| formula | symmetry | system | method | remark | result |
|---|---|---|---|---|---|
| amorphous oxide with a metal composition of In:Ga:Zn = 5:1:6 | - | O atom (bonded to 3 In; 3.69 Å from the defect) at interstitial H (charge -1; as a hydroxyl; nearest metals Zn at 2.6 Å, In at 2.7 Å, Ga at 2.8 Å, In at 2.9 Å and In at 2.9 Å) | DFT-r2SCAN | not checked against measurements; a learned potential made the glass; it may ionize in a larger cell; metals trap two of the electrons, and in HSE06 such forms are almost never as stable as charge +1; without the cell's charged background, about 0.2 eV higher per unit of positive charge; with the core hole its sign may differ | initial-state O 1s binding-energy shift (relative to its element's mean in the defect-free film) -0.07 eV; initial-state O 1s binding-energy shift (relative to the same atom without the defect) 0.04 eV |
| silicon | - | Se–Zn defect pair (Se_Si–Zn_Si), total magnetic moment 1 μB for q = +1 and 0 μB for q = 0 | DD-r²SCAN | from an extrapolated curve; such values missed their lab check | relaxation energy (charge +1, from the geometry of charge 0) 0.09 eV; Huang Rhys factor (charge +1, from the geometry of charge 0) 3.9 |
| β-Si3N4(0001) functionalized with 6.0 NH2 and 6.0 NH per square nanometer | - | reaction Ga-N-H* + SiH2I2 → Ga-N-SiH2I* + HI (next cycle's ligand exchange; following N-H* + GaMe3 → N-GaMe2* + CH4 and then N-GaMe2* + NH3 → N-GaMe(NH2)* + CH4 and then N-GaMe(NH2)* + NH3 → N-Ga(NH2)2* + CH4; the grafted Ga is bonded to one N and one NH2 of the surface), computational cell spanning 1.50 nm^2 | transition-state theory on r²SCAN+rVV10 | this method missed its lab check on barriers; a higher saddle may lie on the way | log10 of the rate of crossing the barrier in s⁻¹ (from the gas at 1 Torr, per free site, 400 °C) 1.4; log10 of the rate constant of crossing the barrier in s⁻¹ (from the adsorbed state, 100 °C) -6.6; log10 of the rate constant of crossing the barrier in s⁻¹ (from the adsorbed state, 200 °C) -2.5; log10 of the rate constant of crossing the barrier in s⁻¹ (from the adsorbed state, 300 °C) 0.2; log10 of the rate constant of crossing the barrier in s⁻¹ (from the adsorbed state, 400 °C) 2.0 |
| Ag solute at the Σ9(221)[1-10] STGB in fcc Rh | - | one impurity atom per 0.87 nm² | DFT-r2SCAN | this method missed its lab check | segregation energy from a substitutional site in bulk Rh (negative if bound) (most stable site) -0.35 eV |
| reaction HCl* + O* → OH* + Cl* on Si/Ti-terminated C54-TiSi2(131) (axes a < b < c) | - | - | harmonic transition-state theory on r²SCAN+rVV10//rev-vdW-DF2 | the same calculation in rev-vdW-DF2 missed its lab check on barriers; a reactant or product has no intact minimum | log10 of the backward rate constant in s⁻¹ (300 °C, per site at unit coverages) -2.2 |
| HfO2/SiO2 dielectric stack on the (001) surface of Si0.75Ge0.25 constrained in plane to the Si lattice constant | - | O atom (bonded to 2 Si at 1.61 to 1.63 Å with an angle of 147°; 2.5 Å from the defect's centre; 1.0 Å into the amorphous SiO2 from the Si0.75Ge0.25/SiO2 interface at the channel's upper face) at an O vacancy with added F (charge +1; at the Si0.75Ge0.25/SiO2 interface at the channel's upper face) in a stack | HSE06 ΔSCF | atoms' shifts narrowly missed their lab check; one small model of the interface; the alloy is an ordered stand-in | core-level O 1s binding-energy shift (relative to the mean line inside the amorphous SiO2 on the channel's upper face without the defect) 0.21 eV |
| SiICH2CHCH2(a) → SiCH2CHCH2(a) + I(a) on CoSi2(110)-Co/Si | - | - | harmonic transition-state theory on rev-vdW-DF2 | this method missed its lab check on barriers | log10 of the backward rate constant in s⁻¹ (300 °C, per site at unit coverages) 6.2 |
| anatase titanium dioxide | - | F–N defect pair (F_O–N_O), charge +1, spin 1/2, about Cs symmetry, nucleus: O with 3 Ti at 1.91 to 2.00 Å, 2.75 Å from the atom with the most spin, mean of 2 alike | r²SCAN on HSE06 geometries | this charge is never the stable one | quadrupole coupling eQVzz/h of ¹⁷O 0.79 MHz; net spin on the atom (in its Voronoi cell) 0.040 electrons |
| (001)-oriented ferroelectric PbZr0.5Ti0.5O3 film (P4mm) sandwiched between short-circuited rhodium-terminated RhAl(001) electrodes | - | 16 cation planes thick, ending in (Zr,Ti)O2 below and PbO above, ordered alloy, CsCl-type RhAl strained to fit the film, abrupt single-domain model, polarized toward the top interface | RPBE on r²SCAN+rVV10 geometries | the same calculation in HSE06 missed its lab check; the electrode is strained by up to 5.2% | electron barrier (interface that the polarization points away from) 1.33 eV; electron barrier (interface that the polarization points toward) 0.87 eV; hole barrier (interface that the polarization points away from) 1.16 eV; hole barrier (interface that the polarization points toward) 1.63 eV |
| bare monoclinic HfO2(-111) | - | C atom (in C2H6N; bonded to 3 H and N; one of 2 alike) of the adsorbed product of the step Ta(NMe2)5 → Ta(NMe2)4* + NMe2*, coverage 0.76 per nm² | r²SCAN ΔSCF on r²SCAN+rVV10 geometries | not checked against measurements; the product may have lower forms | core-level C 1s binding-energy shift (relative to C bonded to 3 H and N in gaseous Ta(NMe2)5) -0.59 eV; initial-state part of the C 1s shift (relative to C bonded to 3 H and N in gaseous Ta(NMe2)5) 0.36 eV; final-state (screening) part of the C 1s shift (relative to C bonded to 3 H and N in gaseous Ta(NMe2)5) -0.95 eV |
| hydrolytic cleavage of the tungsten–oxygen bond of the WO3 model compound WO2(OH)-OWO2OH by H2O in an aqueous medium | - | hydrolysis in pure water, 3 additional explicit water molecules | ωB97M-V/SMD//B3LYP-D4 | this method missed its lab check; the metal has fewer neighbors than in many solids, so may react far more easily than its film; the metal may hold too few waters; ωB97M-V's barriers on metals are below measured ones; forms with a further bridge, which can be much lower, were left out | Gibbs energy barrier at 25 °C (largest rise from the reactants or any minimum reached first) 35.4 kJ/mol; log10 of the Eyring rate per bond in s⁻¹ (25 °C, in pure water) 6.6 |
| tantalum carbide | Fm-3m | Sn diffusion by exchange with a vacancy, replacing tantalum, with a tantalum-site vacancy as its partner | PBEsol on r²SCAN geometries | not checked against measurements | solute-vacancy binding energy (positive if they attract) 0.11 eV |
| ordered ZnSe0.25S0.75 | P-43m | B interstitial defect, ordered phase of the alloy | DFT-HSE06 | a lower state may be missing; a further charge may be stable; this method missed its lab check | highest stable charge 3 e; lowest stable charge -1 e |
| gaseous TiC11F3H17, the monomer of Ti2(C11H17)2F6 (C11H17 has SMILES CCc1c(C)c(C)[c-](C)c1C) | - | from the crystal with space group P21/c, 8 formula units per primitive cell | rev-vdW-DF2 | - | dipole moment 4.66 D |
| amorphous ZrO2 layer between (001)-oriented TiN electrodes with an additional 5.2 oxygen atoms per square nanometre | - | Ti atom (bonded to 3 O at 1.90 to 2.24 Å and 4 N at 2.01 to 2.64 Å; bonded to the added O; 0.5 Å outside the electrode's outer plane) at O on N's site (in the electrode's outer plane) in a stack | DFT-r2SCAN | one small model of the interface | Bader charge of Ti (ground state) 2.12 e |
| CO on the fluorinated (001) surface of monoclinic ZrO2 carrying 7.5 bridging F atoms per nm² | - | molecular adsorption, coverage 0.93 nm⁻² | rev-vdW-DF2//r²SCAN+rVV10 | not checked against measurements | adsorption energy (negative if bound) -0.49 eV |